We ran r2SCAN on the Nb2Sb4O15 (001) surface (P2_1) and found that its ionization potential is 8.8 eV. We ran RPBE on the (110) surface of Ta3Ge (P42/n) and found that its adsorption energy of H by RPBE is -0.77 eV.